DFT results

ZnInGaTe₂S₂ in P1 by r2SCAN+D3(BJ) => formation energy -0.67 eV per atom
SrGeF₆ in Fm3̄m, +1.2% equibiaxial strain in (111) by HSE06 => calculated band gap 8.64 eV
KRbMg₃GeP₄ in P2, uniaxially strained by -1.2% along [001] by PBEsol => volume 24.4 Å³ per atom
LaAg2Si2 in I4/mmm by r2SCAN+SOC => formation energy -0.49 eV per atom
Sc3As2 in R-3m by LDA => formation energy -1.09 eV per atom
LiZrRhSn in F4̄3m by SevenNet-l3i5 (machine-learned potential) => longitudinal speed of sound in a polycrystal 4.637 km/s, transverse speed of sound in a polycrystal 1.910 km/s, elastic Debye temperature 250.3 K
KLaS2 in P63/mmc by LDA => hole mass (harmonic mean over directions) 1.314 m_e
YIn2AlN4 in Pm by PBEsol => transverse speed of sound in a polycrystal 2.942 km/s, elastic Debye temperature 402.8 K
Sc₄In₃N₇ in R3̄m by HSE06 => calculated smallest direct gap 2.029 eV, hole mass (harmonic mean over directions) 0.409 m_e
InAl₃PAs₃ in Pmm2, -3% uniaxial deformation along [010], cell otherwise fixed by PET-MAD-S 1.6 (machine-learned potential) => energy relative to the unstrained cell 8.568 meV/atom, uniaxial stress, positive in tension -3.974 GPa
Cu₂ZnCl₄ in P4̄2m by OFR2 => volume 20.6 Å³ per atom
VPd₂Pt in P4/mmm by HISS => volume 14.8 Å³ per atom
LiSiNO in Pmmn, in the unit cell of LiTiNO by RS-DDH => calculated smallest direct gap 4.870 eV
Ti₃SeO₅ in P31m by r2SCAN+D3(BJ) (remark: doubtful: two programs disagree under rVV10) => lowest optical phonon at the zone centre (negative if imaginary) 58.18 cm⁻¹
LiCaBi in P6₃mc by PBEsol => formation energy -0.64 eV per atom
SnSb₂Te₄ in R3̄m, uniaxially strained by -1% along [11̄00] by HSE06 => calculated smallest direct gap 0.537 eV
WNi2 in Immm, -1% biaxial strain in the (001) plane by HSE06 => calculated band gap 0.00 eV
2H-NbSe₂ by PBEsol+DMFT => largest lasting moment of a d shell in the paramagnet 0.283 μB, largest instantaneous moment of a d shell 1.712 μB, mass enhancement of the quasiparticles 1.203
Ga4N2PAs in R3m, on the lattice of Al4N2PAs by r2SCAN => density of states within about 0.2 eV of the Fermi level 0.058 states/eV per atom
MgAlGaO₄ in Cmc2₁ by HSE06 => calculated band gap 5.72 eV
BaAgBiS₃ in P2₁/m by PBEsol => mean electron effective mass 0.37 electron masses
TiNbCu₂Si₄ in P4mm by r2SCAN => resistivity at 300 K 19.3 μΩ cm
MoSiC₂ in P3m1 by MACE-MPA-0 (machine-learned potential) (remark: without LO-TO splitting) => highest zone-center phonon frequency 726 cm⁻¹
BaAu₃Ge in I4mm by r2SCAN => volume 23.5 Å³ per atom